CoCuAg (I4mm), at 8 GPa
functional: LDA
density of states within about 0.2 eV of the Fermi energy: 1.057 states/eV per atom
average v_F: 2.924 10⁵ m/s
spin polarization around the Fermi energy: -72.22 %
maximum local spin moment: 1.544 Bohr magnetons

C₁₁H₂₀N₂O₃ (P1)
functional: MS1
remark: doubtful: it includes the strain energy of another functional's geometry
E_form: -0.36 eV/atom

NOCl (Pnma), at 2 GPa
functional: rVV10
V/N: 16.1 A^3/atom

Lu₄AsP₃ (Pm3̄m)
functional: HSE06
calculated E_gap: 0.00 eV

Sc-Ni-Zn compound Sc₆NiZn₅ (Immm)
functional: PET-OMat-S (machine-learned potential)
E_form: -0.40 eV/atom

BaYCuS₂Te (Cmcm)
functional: PET-OMAD-S (machine-learned potential)
E_form: -1.56 eV/atom

Sc5Sb (Cmmm)
functional: r2SCAN
density of states within about 0.2 eV of the Fermi energy: 1.521 states/eV per atom

uranium copper silicide (UCu₂Si₂) (P4/nmm)
functional: HSE06
remark: doubtful: it includes the strain energy of another functional's geometry
E_form: -0.47 eV/atom